crystal  space group  system  theory  remark  E$_{f}$ [eV atom⁻¹]
monoclinic ordered SnS$_{0.2}$Se$_{0.8}$  C2/m  -  SevenNet-0 (machine-learned potential)  -  -0.43
tetragonal DyIrInGa$_{4}$  P4/mmm  -  SevenNet-l3i5 (machine-learned potential)  -  -0.54
orthorhombic Cs$_{2}$ZnClI$_{3}$  Immm  -  PET-OMat-S (machine-learned potential)  -  -1.33
monoclinic Re$_{2}$GaC  C2/m  -  DFT (r2SCAN)  -  0.31
cubic Mo$_{3}$Cu  Pm$\bar{3}$n  -  PET-OMAD-S (machine-learned potential)  -  0.13
HfSn2Te6  C2/m  -  PET-OMat-S (machine-learned potential)  doubtful: it includes the strain energy of another functional's geometry  -0.33
In2ZnSiO4  C2/m  -  DFT-PBEsol  -  -1.63
tetragonal Pt$_{2}$CuGa  P4/mmm  -  DFT (r2SCAN)  -  -0.52
AgZnTaO4  I-4  -  hybrid DFT (HSE06)  -  -1.86
CoZn2Ge  P63/mmc  -  DFT (r2SCAN)  -  -0.07
trigonal HgMg$_{2}$S$_{3}$  P3m1  -  vdW-DF  -  -1.33
Cs2Cu2ZrTe4  C222  -  DFT (r2SCAN)  -  -0.87
TaV6  I4/mmm  -  PET-MAD-S 1.6 (machine-learned potential)  -  0.01
FrLiHgSe2  I-4m2  -  DFT-PBEsol  -  -0.89
Sn4Ta4TeSe3  I4mm  -  r2SCAN+rVV10+SOC  -  -0.05
ZrNbCu2Sn4  Cm  -  BEEF-vdW  doubtful: it includes the strain energy of another functional's geometry  -0.12
monoclinic KBi$_{2}$NbS$_{6}$  C2/m  -  DFT (r2SCAN)  doubtful: it includes the strain energy of another functional's geometry  -0.77
orthorhombic PbHg$_{4}$S$_{3}$Se$_{2}$  Imm2  -  DFT (r2SCAN)  -  -0.26
monoclinic Pd$_{5}$Si$_{2}$  C2/c  -  DFT-PBEsol  -  -0.64
tetragonal HfZr$_{4}$In  P4/mmm  -  PET-OMat-S (machine-learned potential)  -  -0.08
hexagonal Sn$_{2}$ZnN  P6$_{3}$/mmc  -  MS0  -  0.43
cubic SnTiF$_{6}$  Fm$\bar{3}$m  -  SevenNet-0 (machine-learned potential)  -  -2.95
cubic Mn$_{2}$CuIn  F$\bar{4}$3m  -  DFT-PBEsol  -  0.18
C5H4N2S2  P21/m  -  PBEsol+D3(BJ)  doubtful: it includes the strain energy of another functional's geometry  0.04
L12 PtNi$_{3}$  Pm$\bar{3}$m  spins ferromagnetic  vdW-DF-cx  doubtful: it includes the strain energy of another functional's geometry  -0.06
orthorhombic Zr$_{2}$SnSiO$_{8}$  Imm2  -  DFT-PBEsol  -  -2.74
rhombohedral Li$_{2}$MgBeN$_{2}$  R3m  -  DFT-PBEsol  -  -0.68
Sc6O  P-31m  -  MS2  doubtful: it includes the strain energy of another functional's geometry  -0.89
monoclinic Mg$_{5}$ZnS$_{4}$TeSe  Pm  -  DFT (r2SCAN)  -  -1.39
tetragonal RuIn$_{2}$  P4/mmm  -  DFT-PBEsol  -  -0.07
monoclinic ordered Hf$_{1.5}$Ti$_{0.5}$O  C2/m  -  hybrid DFT (HSE06)  -  -1.78
cubic KCaTa$_{2}$O$_{6}$  Fm$\bar{3}$m  -  DFT (r2SCAN)  -  -3.04